MgCd2Hg2Te5 (F222), Bi substituting for Te (next to 4 Hg), 1 in 15 by GGA-PBEsol -> substitutional energy 1.24 eV
chalcopyrite copper aluminum disulfide, Bi-for-Cu substitution (Bi_{Cu}), 1 in every 8 substituted by PET-OMat-S (machine-learned potential) -> substitutional energy 3.08 eV
TiPd₆In (P4/mmm), Nb-for-Ti substitution (Nb_{Ti}), 1 in every 4 substituted by MACE-MPA-0 (machine-learned potential) -> substitutional energy 0.62 eV
Sc₃AsTe (P2₁/m), La-for-Sc substitution (La_{Sc}) (12-fold site), 1 in every 18 substituted by PET-MAD-S 1.6 (machine-learned potential) -> substitutional energy -0.29 eV
spinel zinc gallate, Se-for-Zn substitution (Se_{Zn}), 1 in every 4 substituted by r2SCAN+rVV10 -> substitutional energy 5.57 eV
La3Co3Sb (P63/m), Bi substituting for Sb, 1 in 4 by GGA-PBEsol -> substitutional energy 0.33 eV
LiLa₂FeO₆ (R3̄), S-for-O substitution (S_{O}), 1 in every 24 substituted by r²SCAN (remark: not the ground state) -> substitutional energy 3.81 eV
WTi₂SiC₄ (P3m1), Ta-for-W substitution (Ta_{W}), 1 in every 4 substituted by HSE -> substitutional energy -1.66 eV
Ta₄Nb₄AsP₇ (Cm), Mo-for-Ta substitution (Mo_{Ta}) (site 2 of 4), 1 in every 8 substituted by GGA-PBEsol -> substitutional energy 0.62 eV
Ti₃Nb₃Al₁₀ (Cmmm), Ta-for-Nb substitution (Ta_{Nb}) (next to 12 Al), 1 in every 6 substituted by GGA-PBEsol -> substitutional energy 0.43 eV
Ca₆S₅ (C2/m), Cl-for-S substitution (Cl_{S}) (site 3 of 3), 1 in every 15 substituted by GGA-PBEsol -> substitutional energy 0.62 eV
BaSrSnO₄ (Cmcm), La-for-Sr substitution (La_{Sr}), 1 in every 6 substituted by HSE (remark: doubtful: it includes the strain energy of another functional's geometry) -> substitutional energy 0.37 eV
ZrPtSe₂Te₂ (P3m1), As-for-Se substitution (As_{Se}) (next to 3 Zr), 1 in every 8 substituted by DFT-LDA (remark: doubtful: it includes the strain energy of another functional's geometry) -> substitutional energy 1.12 eV
Mg5GaSn (P4/mmm), Hg substituting for Ga, 1 in 8 by GGA-PBEsol -> substitutional energy -0.36 eV
MoAl₅ (P6₃22), Na-for-Al substitution (Na_{Al}) (site 1 of 3), 1 in every 40 substituted by DFT-LDA (remark: doubtful: it includes the strain energy of another functional's geometry) -> substitutional energy 2.00 eV
In2AlAs3 (P63mc), Cd substituting for In (site 1 of 2), 1 in 16 by r2SCAN+D3(BJ) -> substitutional energy 0.94 eV